Simulation summary

According to r²SCAN-D4//ωB97X-D3(BJ), the post-reaction complex of the abstraction WOCl4 + CH3 → WOCl3 + CH3Cl in the gas phase (doublet) (remark: not checked against measurements; strong spin-orbit coupling is left out) has a ΔH_298 with respect to the isolated reactants of -81.5 kJ/mol.
At the r²SCAN+rVV10 level, an F atom (bonded to 2 Al of the surface) of reacted XeF2 (split into Xe (with no bond to the surface) and 2 × F (on Al)) on amorphous Al2O3 with 7.2 OH per nm² (coverage 0.90 per nm²) (remark: one small patch, and a learned potential made the glass; the surface is metastable, as it has a lower form; other products may be lower) shows a shortest F–Al bond length to the surface of 1.78 angstrom, a distance from F to the farthest surface Al atom bonded to it of 2.12 angstrom and a Δz above the uppermost heavy atom of the adsorbate-free surface of -1.5 angstrom.
According to r2SCAN meta-GGA, an In atom (neighbours O at 2.10, 2.11, 2.20 and 2.21 Å; H at 1.82 Å; nearest metal In at 3.24 Å; 1.82 Å from the defect) at an O vacancy holding one H (charge +1; as H on metal; the missing O was bonded to 1 In and 3 Zn; nearest metals Zn at 2.0 Å, Zn at 2.1 Å, Zn at 2.4 Å, In at 2.5 Å and In at 3.0 Å) in amorphous InGaZnO_x (In/Ga/Zn molar ratio 3/1/1) (remark: such values missed their lab check, which had only other elements; a learned potential made the glass) has a ¹¹⁵In nuclear quadrupole coupling constant (C_Q) of -118 MHz and an asymmetry parameter of the nuclear quadrupole interaction of 0.70.
At the PBE0-D3(BJ) level, the gas-phase reaction MoCpEt(CO)3 + NH3 → MoEt(NH2)(CO)3 + CpH shows an absolute value of the TS imaginary frequency of 761 cm⁻¹, a r‡(N···H), breaking of 1.547 angstrom, a r‡(Mo···C), breaking of 3.524 angstrom, a RTS(C-H) for bond formation of 1.253 angstrom and a RTS(Mo-N) for bond formation of 2.130 angstrom.